DFT results

[r2SCAN+U+rVV10] monoclinic MnSn₂Br₆ (space group #12): average electron effective mass = 0.65 mₑ
[r2SCAN+U] trigonal NiTiTeO₆ (space group #163): average electron effective mass = 1.30 mₑ
[r2SCAN+rVV10] monoclinic BaAg₂SiTe₃Se (space group #8): average electron effective mass = 0.42 mₑ
[r2SCAN+rVV10] monoclinic Tl₅AtCl₄ (space group #12): average electron effective mass = 0.33 mₑ
[r2SCAN] K3Na(SeO4)2 (space group C2/c): average electron effective mass = 0.58 mₑ
[r2SCAN] monoclinic calcium pyrovanadate (Ca₂V₂O₇) (space group #12): average electron effective mass = 3.20 mₑ
[r2SCAN] monoclinic EuCrO₄(OH) (space group #14): average electron effective mass = 38.00 mₑ
[r2SCAN] triclinic AgCu₂MgO₂(SeO₄)₂ (space group #1): average electron effective mass = 2.90 mₑ